DFT results

tetragonal ordered NaCl$_{0.8}$Br$_{0.2}$ (I4/mmm) was studied in PBE+D3(BJ), where its m$_{e}$* equals 0.38 m_e.